First-principles data

HSE06 run on Ba₂InBiO (P2₁/m, monoclinic) finished: calculated smallest direct band-gap energy Eg,dir = 0.59 eV, calculated band gap in the presence of spin-orbit coupling = 0.34 eV, calculated smallest direct gap including spin–orbit coupling (SOC) = 0.42 eV
r2SCAN run on In₅Ga₂Sn₄ (P2/m, monoclinic) finished: average net Bader charge per In atom = 0.09 e, average net Bader charge per Ga atom = -0.09 e, average net Bader charge per Sn atom = -0.07 e